{"formula": "0.5 ML O(3-fold hollow)/Mo(110)-(2×1)", "case": "surface Mo atom (bonded to 2 O and 10 Mo, and to O of the adsorbate; 1.1 Å below the adsorbate-free surface's top heavy atom) beside intact adsorbed EtCOOH, θ = 0.89 nm⁻²", "xc": "r2SCAN ΔSCF on r2SCAN+rVV10 geometries", "remark": "its lab check passed, but had no case like this", "Mo 3d5/2 binding energy (referenced to the Fermi level, calibrated to one measured line) [eV]": 228.40, "binding energy offset of the molybdenum 3d5/2 photoemission peak from the substrate's own peak [eV]": 0.51, "ΔBE_initial(Mo 3d5/2) vs. substrate peak [eV]": 0.60, "final-state relaxation term in BE(Mo 3d5/2) − BE(substrate Mo 3d5/2) [eV]": -0.09}